crystal, symmetry, case, method, remark, result
single Cu atom adsorbed on the Al(111) surface at a biaxial tensile strain of 3%, -, -, GGA-PBEsol, the same calculation in r2SCAN+rVV10 missed its lab check on metal adatoms, ΔE_ads from the free atom (negative = exothermic) -3.298 eV
"substrate-free Hf₀.₅Zr₀.₅O₂ film 6 cation layers thick, cut parallel to the (110) plane of the tetragonal P42/nmc crystal", -, "indexed on a 3.6 × 3.6 × 5.2 Å cell, Hf and Zr in alternate planes, with 1 × (3 O replaced by 2 N) on each face per 26 Å² cell", r2SCAN+rVV10, not checked against measurements; it may have no barrier to the lower form; only metastable, "specific surface energy (mean of both faces, relative to the crystal and free NH3 and H2O at 0 K) 5.4 J/m^2; E − E_min (E_min: lowest energy found for this film) 130 meV per cation; absolute vacuum-level difference between the two surfaces 1.64 eV"
H-terminated Si(100)-(2×1) (one H per dimer atom), -, "surface Si atom (bonded to H and 2 Si; 0.1 Å above the adsorbate-free surface's top heavy atom) beside intact adsorbed NH2, adsorption density 0.85 nm⁻²", HSE06 ΔSCF on r2SCAN+rVV10 geometries, "its lab check passed, but had no case like this; at best metastable, as a reacted form is lower; a bond of the surface opens", "Si 2p3/2 core ionization energy (relative to the vacuum level of the surface with no adsorbate, calibrated using one experimental peak) 104.18 eV; Si 2p3/2 CLS relative to the substrate component 0.27 eV"
cation-codoped polar orthorhombic Hf₀.₅Zr₀.₅O₂ containing Mg (6.25% of cation sites) and Nb (12.5% of cation sites), -, "σ = 0, single SQS configuration, Hf₁₃Zr₁₃Nb₄Mg₂O₆₄", DFT-LDA, not checked against measurements, a-axis lattice constant 5.182 Å; b lattice parameter 4.966 Å; c-axis lattice constant 4.996 Å
one Cl atom on free-standing graphene with a 21.8° tilt boundary of pentagons and heptagons, -, where it lands, r2SCAN+rVV10, -, vertical distance from the central plane of the sheet 2.33 Å; net atomic charge of Cl from Bader analysis -0.35 e; Cl magnetic moment integrated in the PAW sphere 0.00 μ_B; closest Cl···C contact distance between guest and sheet 2.03 Å; largest atomic shift in the 2D host lattice 0.63 Å; net magnetic moment 0.00 μ_B
niobium disilicide (NbSi₂), "P6₂22, #180", "C40 phase, pure shear stress on the (0001) plane in the [1̄21̄0] direction", RPBE, the same calculation in r2SCAN missed its lab check, ideal shear strength τ_max (first peak of true stress vs. strain) 20.6 GPa
Al-terminated NiAl(100) with an adlayer of OH, -, 1.0 nm² of surface per periodic cell, optB88-vdW//rev-vdW-DF2, not checked against measurements; the surface itself rearranges; at best metastable in rev-vdW-DF2, "average formation energy per adsorbate with respect to H₂O and H₂ gases, 18.1 adsorbates/nm² -1.36 eV"
AlH3 adsorbed on Al/Cu-terminated θ-CuAl2(101), -, -, detailed balance with unit sticking on optB88-vdW//rev-vdW-DF2, the same calculation in rev-vdW-DF2 missed its lab check on binding energies, base-10 logarithm of the desorption rate constant in s⁻¹ at 200 °C 0.7; base-10 logarithm of the desorption rate constant in s⁻¹ at 300 °C 3.4; base-10 logarithm of the desorption rate constant in s⁻¹ at 400 °C 5.3
the reaction CH3CH2I* → C2H5* + I* on Ir(111) precovered with 1.9 (Cp) per nm², -, 1.61 nm² cell, rev-vdW-DF2, this method missed its lab check on clean surfaces' barriers; the layer has a lower arrangement that the search missed; further bonds break past the saddle, forward activation barrier from the adsorbed reactant 0.30 eV; reverse activation energy relative to the separately adsorbed products 1.63 eV
Cl interstitial defect in a low-density amorphous InGaZnO₄ network (4.75 g cm⁻³), -, average over sites, HSE06 + transition-state theory with r2SCAN prefactors, a learned potential made the glass; not checked against measurements; a lower hop is often missed; one hop doesn't show how mobile it is, "log₁₀(k/s⁻¹) for the lowest-barrier Cl hop to another site, q = -1, 100 °C 1.1; log₁₀(k/s⁻¹) for the lowest-barrier Cl hop to another site, q = -1, 250 °C 4.3; log₁₀(k/s⁻¹) for the lowest-barrier Cl hop to another site, q = -1, 400 °C 6.0"
amorphous InZnO_x (In/Zn = 1/3), -, "O atom (bonded to 1 In and 3 Zn; 3.44 Å from the defect) at an O vacancy (charge +2; the missing O was bonded to 4 Zn; nearest metals Zn at 2.2 Å, Zn at 2.4 Å, Zn at 2.5 Å, Zn at 2.8 Å and Zn at 3.5 Å)", r2SCAN meta-GGA, "not checked against measurements; a learned potential made the glass; without the cell's charged background, about 0.2 eV higher per unit of positive charge; with the core hole its sign may differ", "ΔEB(O 1s, initial state) with respect to the pristine-film O average 0.62 eV; initial-state O 1s core-level binding energy shift relative to the same atom in the defect-free structure 0.21 eV"
crystalline silicon (Fd-3m) with 7.7×10²⁰ cm⁻³ of vanadium impurities occupying 1.56% of the lattice sites, -, "periodically repeated neutral dopants, lattice constants fixed at the undoped r2SCAN values, no SOC", TASK on r2SCAN geometries, not checked against measurements; its carriers are neither clearly free nor bound, dopant-induced CB edge shift (host-core reference) 0.070 eV; spectral weight retained by the conduction band edge 77 %; atom-projected weight of V at the conduction band edge EC 12 %; difference in conduction band edge energy between spin channels (minority minus majority) -0.003 eV
zirconium nitride (ZrN), "Fm3̄m, #225", "O replacing N at the metal-centered coherent twin boundary (cations on the twin plane), (111),", r2SCAN meta-GGA, -, "Q_Bader(O), site nearest the fault plane -1.50 e; d_min(O–X) at the site nearest the fault plane, X = any neighboring atom 2.332 Å; Bader charge of O far from the fault -1.52 e; nearest-neighbor distance of O far from the fault 2.376 Å; relaxation volume at a bulk-like site far from the fault plane 0.4 Å3"
"single Re atom on free-standing ML h-BN with an N-rich 5-7 tilt grain boundary (N-N bonds, misorientation 21.8°)", -, -, RPBE on r2SCAN+rVV10 geometries, the same calculation in r2SCAN+rVV10 missed its lab check; the saddle is unconfirmed, "relative energy of the permeation transition state (reference: isolated atom) 1.27 eV; transition-state energy for passing through the sheet, relative to an adatom on the pristine sheet 1.10 eV"
Ru2Al3, I4/mmm, "Cu migration by the vacancy mechanism, on Al's site, paired with a vacancy of Al", RPBE on r2SCAN geometries, not checked against measurements, binding energy of the solute–vacancy pair (positive values mean binding) -0.01 eV
wurtzite gallium nitride, -, "Be–B complex (Be(Ga)–B(Ga)), charge 0, spin 1/2, about Cs symmetry, nucleus: Be with 3 N at 1.70 to 1.71 Å, part of the defect, 2.83 Å from the atom with the most spin", r2SCAN on HSE06 geometries, -, ⁹Be Fermi contact parameter 0.80 MHz; axial hyperfine constant (A∥ − a_iso)/2 of the ⁹Be nucleus -0.42 MHz; CQ(⁹Be) 2.07 MHz; N↑ − N↓ in the atom's Voronoi cell 0.004 electrons